Calculated properties

Crystal & Space group & Case & experimental value & Functional & Remark & Result \\
\hline
hexagonal AuNiSn & P-62m & - & - & MACE-MPA-0 (machine-learned potential) & - & c$_{44}$ 6.66 GPa; ν$_H$ 0.467; polycrystalline P-wave velocity 3.156 km/s; isotropic aggregate V$_S$ 0.782 km/s; Debye characteristic temperature from elastic data 102.9 K \\
UAs & Fm-3m & - & ordered moment = 1.89 μB (for U) & LDA & - & c$_{12}$ 5.97 GPa; c$_{44}$ 13.36 GPa; largest atomic spin magnetic moment 1.560 μB; ν$_H$ 0.317 \\
tetragonal Fe$_5$Pt$_3$ & I4/mmm & - & - & PBEsol & without LO-TO splitting & highest Γ-point phonon frequency 269 1/cm \\
orthorhombic ZrVW & Imma & - & - & optB86b-vdW & - & V/N 17.3 Å³/atom \\
tetragonal Ti$_3$MoRu$_3$Co & P4mm & +2% biaxial strain in the (100) plane & - & PBEsol & - & total magnetic moment per atom 0.18 μ_B/atom \\
monoclinic Sn$_3$Pb$_3$STe$_5$ & Cm & -2.4% biaxial strain in the (001) plane, other dimensions held & - & PBEsol & doubtful: two programs disagree under PBEsol & E$_{strained}$ − E$_{unstrained}$ 14.64 meV atom⁻¹ \\
monoclinic Ca$_2$Pb$_3$O$_8$ & C2/m & - & - & PBEsol & - & E$_f$ -1.65 eV per atom \\
orthorhombic SnPtS$_2$Te$_2$ & Imm2 & +1% uniaxial strain along [010] & - & HSE06 & doubtful & calculated min. direct gap 0.260 eV \\
cubic Mo$_3$Cu & Pm-3n & - & - & PET-OMat-S (machine-learned potential) & - & G$_{VRH}$ 50.43 GPa; Hill-averaged Young's modulus 139.5 GPa; c$_{11}$ 317.2 GPa; c$_{12}$ 139.8 GPa; c$_{44}$ 33.91 GPa; ν$_H$ 0.383 \\
Au8Li & I4/mmm & - & - & WC & - & D(E) averaged from about 0.2 eV below to about 0.2 eV above E$_F$ 0.283 states/eV per atom \\
tetragonal PdCoSn & P4/nmm & - & - & PBEsol & - & V/N 15.7 Å³/atom \\
tetragonal Zr$_2$GeSiO$_8$ & I-4 & - & - & PBEsol & - & CBM effective mass 1.60 m_e \\